DFT results

Cd8Se4TeS3 in R3m / DFT-LDA (remark: doubtful: it includes the strain energy of another functional's geometry) / E_mix (ref. Cd2SeTe and Cd2SeS, both R3m) 7.818 meV atom⁻¹
Cd4Se2TeS in Pm / DFT-LDA (remark: doubtful: it includes the strain energy of another functional's geometry) / E_mix (ref. Cd2SeTe and Cd2SeS, both R3m) 10.12 meV atom⁻¹
Cd8Se4Te3S in R3m / GGA-PBE / E_mix (ref. Cd2SeTe and Cd2SeS, both R3m) 7.259 meV atom⁻¹